## CsSr2PaO5 (Immm)
r2SCAN shifted to the HSE06 gap results
refractive index for 589 nm light polarised parallel to the a-axis: 1.85
refractive index n_b at 589 nm: 1.87
index of refraction along c at a wavelength of 589 nm: 1.92

## TlHgIBr2 (P21/m)
r2SCAN+rVV10 results
effective mass of electrons: 1.30 m0

## C8H6N2O2 (P-1)
r2SCAN+rVV10 results
second-order elastic constant C44: 15.6 GPa
second-order elastic constant C55: 5.5 GPa
second-order elastic constant C66: 7.0 GPa
second-order elastic constant C14: 3.3 GPa
second-order elastic constant C15: -1.4 GPa
second-order elastic constant C16: -1.2 GPa

## C28H32NiP2S2 (P-1)
r2SCAN+rVV10 results
electron DOS mass m_de: 8.9 m0
effective density of states in the conduction band at 300 K: 6.7e+20 cm⁻³
E_CB2 − E_CB1: 0.40 eV
effective hole mass for density of states calculations: 18 m0
VB effective density of states at 300 K: 2e+21 cm⁻³
E(VB) − E(VB−1): 0.38 eV